* BaAl<sub>2</sub>Si<sub>2</sub> (100) (Cmcm, No. 63), top layer BaAl<sub>2</sub>Si<sub>2</sub>, then BaAl<sub>2</sub>Si<sub>2</sub>: r2SCAN E<sub>vac</sub> − E<sub>F</sub> 3.37 eV
* La4B2CI5 (C2/m), (20-1) surface, ending in I over 2 La (out of La2I) and I: r2SCAN+rVV10 E<sub>vac</sub> − E<sub>F</sub> 2.58 eV
* MgIr4ZnGa2 (P4/mmm), (100) surface, ending in MgIr2Ga over Ir2ZnGa: r2SCAN E<sub>vac</sub> − E<sub>F</sub> 4.67 eV
* LiRhIn2 (Fm-3m), (100) surface, ending in 2 In over LiRh: r2SCAN E<sub>vac</sub> − E<sub>F</sub> 4.10 eV